First-principles data

With PBEsol, we obtain for Al2SbBi in P-4m2 an incompressibility of 48 GPa.

With LDA, we obtain for chalcopyrite CdSnP2 a volume of 24.3 A^3/atom.